Simulation summary

| compound | symmetry | case | functional | remark | surface energy [J/m2] |
|---|---|---|---|---|---|
| Rb₂VF₂Cl₄(110) slab | C2/m, No. 12 | 5.6 Å slab | CHGNet 0.3.0+D3(BJ) (machine-learned potential) | - | 0.14 |
| Mn₂Fe₅Al(100) slab | I4/mmm, No. 139 | 9.7 Å slab | HISS | doubtful: it includes the strain energy of another functional's geometry | 0.40 |
| PdTi2Ge2 | P4/mbm | (100) surface, 9.6 Å film | r²SCAN | - | 1.83 |
| NbAu₂(112̄0) slab | P6/mmm, No. 191 | 6.9 Å slab | r²SCAN | - | 1.87 |
| Pt₃Bi₄Te₂(101̄0) slab | P31m, No. 157 | 18.3 Å slab | HISS | doubtful: it includes the strain energy of another functional's geometry | 0.65 |
| A-La₂O₃(101̄1) slab | - | 8.9 Å slab | PBEsol+D3 | - | 1.61 |
| MgHf2Ni4Al | P-3m1 | (10-10) surface, 3.6 Å film | SevenNet-l3i5 (machine-learned potential) | - | 2.16 |
| Fe₃Ga₂(112̄0) slab | R3̄m, No. 166 | 8.1 Å slab | HSE | doubtful: it includes the strain energy of another functional's geometry | 1.33 |